{"compound": "a-SiO2 (4.1 Si-CH3/nm²)", "system": "surface Si atom (bonded to 2 O and C, and to O of the adsorbate; 1.8 Å below the adsorbate-free surface's top heavy atom) beside reacted butanal (turned into C5H11O (with CH3 from the slab, on Si)), coverage 0.69 per nm²", "method": "r²SCAN on r²SCAN+rVV10 geometries", "remark": "one small patch, and a learned potential made the glass; other products may be lower", "atoms-in-molecules (AIM) charge on Si in the ground state [e]": 3.12, "Bader atomic charge q(Si) in the core-hole final state, hole charge counted [e]": 3.01}